HSE06 gives the (101) surface of Ag4SnSb in P4/mmm (13.6 Å film) (remark: doubtful) a density of electronic states g(E) within roughly 0.2 eV on either side of the Fermi level of 0.285 states/eV per atom. vdW-DF-C09 predicts that the (001) facet of perovskite CaCrO3 (5.2 Å film) (remark: not the ground state) has a vacuum work function of 4.38 eV. MACE-MPA-0 (machine-learned potential) gives FeRhPdZn in #216 (remark: without LO-TO splitting) an ω_max(Γ) of 188 1/cm. r²SCAN+SOC gives a neutral Ge vacancy in Cu7Ge in #225 (32-atom cell) a density of electronic states g(E) within roughly 0.4 eV on either side of the Fermi level of 0.307 states/eV per atom. WC gives Pb3SeTe2 in Immm a theoretical minimum vertical band gap of 0.492 eV. MACE-MPA-0 (machine-learned potential) gives RuNi2Ga3 in #123 an atomic volume of 13.0 Å3/atom. optB88-vdW gives the (110) surface of CaYAuSn in F-43m (7.8 Å film) (remark: doubtful: it includes the strain energy of another functional's geometry) an E_surf of 0.82 J/m2. HSE06 predicts that CaNi2In2 in I4/mmm (remark: doubtful: it includes the strain energy of another functional's geometry) has an enthalpy of formation of -0.20 eV/atom. PET-OMAD-S (machine-learned potential) gives SnGe4SSe4 in R3m a bulk modulus B of 44 GPa. r2SCAN gives a neutral B interstitial in Mg5LaY2 in #139 (40-atom cell) a density of electronic states g(E) within roughly 0.4 eV on either side of the Fermi level of 0.661 states/eV per atom. PBEsol gives the (10-10) surface of La3Pt2CuIn3 in P-62m (6.7 Å film) (remark: doubtful) a density of electronic states g(E) within roughly 0.2 eV on either side of the Fermi level of 0.668 states/eV per atom. LDA gives RbCl3 in #2 (remark: doubtful) a directional harmonic mean hole mass ⟨1/mh*⟩⁻¹ of 2.723 m0. PBEsol gives YSi in #63 a Debye temperature from elastic constants of 450.5 K. PBEsol gives substitutional Rb on the Ba site in Ba2ZnSi2O7 in #15 (12.5% Rb) (remark: doubtful: the moment doesn't fit the electron count, so bands are partly filled on this k-mesh) a theoretical largest energy gap near the Fermi level of 4.128 eV and a theoretical gap between the highest occupied and lowest unoccupied levels of 0.000 eV. HSE06+D3(BJ) gives substitutional Sb on the Nb site (site 2 of 2) in SnNb2MoS8 in #156 (1 in 6) (remark: doubtful) a net spin magnetic moment per cell of 3.859 Bohr magnetons. PBEsol predicts that MgYPd2 in #123 has a density of electronic states g(E) within roughly 0.4 eV on either side of the Fermi level of 0.418 states/eV per atom. HSE06 predicts that substitutional C on the Si site in Ge5Si in #10 (1 in 8) has a theoretical largest energy gap near the Fermi level of 0.758 eV and a theoretical gap between the highest occupied and lowest unoccupied levels of 0.758 eV. HSE06 predicts that the (11-20) facet of ordered InP0.75As0.25 in #160 (6.3 Å film) has a theoretical minimum vertical band gap of 1.495 eV. r²SCAN+rVV10 predicts that a neutral Ni-on-Co antisite in MnFe5CoNi in Immm (32-atom cell, from the pure elements) (remark: doubtful: it includes the strain energy of another functional's geometry) has a defect formation enthalpy ΔHf of 0.37 eV. SevenNet-l3i5 (machine-learned potential) gives Al5N2PAs2 in #44 an atomic volume of 16.6 Å3/atom. PBEsol gives substitutional Pt on the Pd site in LaPdGa in #187 (8.33% Pt) a density of electronic states g(E) within roughly 0.4 eV on either side of the Fermi level of 0.759 states/eV per atom. PBEsol predicts that MgAu2AgAl2 in P-3m1 has an enthalpy of formation of -0.41 eV/atom. rev-vdW-DF2 predicts that the (110) facet of NbRu3Ge2 in #123 (10.6 Å film) has a theoretical band gap of 0.00 eV. r2SCAN gives the (11-20) surface of IrCo3Ni2 in P3m1 (6.4 Å film) a vacuum work function of 4.51 eV. r2SCAN gives a neutral Sn-on-Ag antisite (site 1 of 3) in Ag3In4Sn in P3m1 (32-atom cell, from the pure elements) (remark: doubtful) a defect formation enthalpy ΔHf of 0.24 eV. r2SCAN gives Cu5Co3Ni6 in #8 a magnetic moment per atom of 0.66 μB/atom. HSE06+D3 predicts that a 2D sheet of ordered BiSbS0.5Te2.5 in #10 (2 layers) has a theoretical band gap of 0.84 eV. r²SCAN+rVV10 predicts that the (110) surface of NbPdSi in Pnma (4.9 Å film) has a density of electronic states g(E) within roughly 0.2 eV on either side of the Fermi level of 0.641 states/eV per atom. TM predicts that a thin (100)-oriented layer of Pd4AgSn (about 8 Å thick (on the ordered crystal's own axes), with Cu for the outermost Pd) (remark: doubtful) has a density of electronic states g(E) within roughly 0.2 eV on either side of the Fermi level of 0.406 states/eV per atom. PET-OMat-S (machine-learned potential) predicts that Ti5Rh4Pt in P4/mmm has a Hill shear modulus of 52.45 GPa, a VRH Young's modulus of 143.7 GPa, an elastic stiffness coefficient c11 of 258.3 GPa, an elastic stiffness coefficient c12 of 125.4 GPa, an elastic stiffness coefficient c13 of 161.2 GPa and an elastic stiffness coefficient c33 of 250.5 GPa. HSE06 predicts that a neutral Si vacancy in Ta2TiC2Si in I4mm (30-atom cell, from the pure elements) (remark: doubtful: it includes the strain energy of another functional's geometry) has a defect formation enthalpy ΔHf of 1.66 eV. HSE06 gives the (10-11) facet of IrPt3Ni3 in #148 (11.0 Å film) a vacuum work function of 4.99 eV.